{"formula": "Sr2Zn6In", "sg": "P-3m1", "xc": "r2SCAN+SOC", "density of states within about 0.4 eV of the Fermi energy [states/eV per atom]": 0.414}
{"formula": "YZnRhGe2", "sg": "I-4m2", "case": "neutral Y vacancy, 25-atom cell", "xc": "GGA-PBEsol", "density of states within about 0.4 eV of the Fermi energy [states/eV per atom]": 0.513}
{"formula": "Pd8Zn2P", "sg": "P4/mmm", "case": "neutral P vacancy, 44-atom cell", "xc": "GAM", "density of states within about 0.4 eV of the Fermi energy [states/eV per atom]": 0.724}
{"formula": "FePt6Cu", "sg": "P4/mmm", "case": "Zn_{Cu}, 1 in 4", "xc": "r²SCAN", "density of states within about 0.4 eV of the Fermi energy [states/eV per atom]": 0.734, "spin polarization near the Fermi level [%]": -4.36, "net magnetic moment of the simulation cell (spin only) [Bohr magnetons]": 18.33, "largest on-site spin moment [Bohr magnetons]": 3.491}